At the PBEsol on r²SCAN geometries level, Al migration by the vacancy mechanism in Mo3Si (Pm-3n) (on Mo's site, paired with a vacancy of Mo, rich limits set by the pure elements or spontaneous vacancies, ignoring other compounds) (remark: the same calculation in r2SCAN missed its lab check; an upper bound; diffusion in real samples may be far faster) shows an activation energy for diffusion including vacancy formation in the molybdenum-rich limit of 4.44 eV and an activation energy for diffusion including vacancy formation in the silicon-rich limit of 3.95 eV.